DFT results

[transition-state theory on ωB97M-V//r²SCAN+rVV10] dried amorphous SiO2, with strained, exposed Si and 1.4 free OH per nm², reaction BuSH → SBu* + H* (by S-H scission, opening one of the surface's Si-O bonds; BuSH = butanethiol), 1.45 nm² cell, gas at 10 Pa (remark: r2SCAN+rVV10 missed its lab check on sticking probabilities; one patch of a glass that a learned potential made; the slab has a lower form): activation energy for reaction out of the adsorbed state from the Arrhenius equation at 250 °C = 0.56 eV, log10 k_fwd (k_fwd in s⁻¹, adsorbed reactant) at 250 °C = 7.5, log10 of the reverse rate constant in s⁻¹ at 250 °C = 0.1, lg(rf / s⁻¹) per site, reverse reaction excluded, T = 250 °C = 3.7